Simulation summary

1. Ca2MoCuN2 [Pmmm]: GGA-PBEsol (remark: doubtful: it relaxed to a cell whose proportions differ from the given one's by over 8%) lowest optical phonon at the zone centre (negative if imaginary) 48.97 cm⁻¹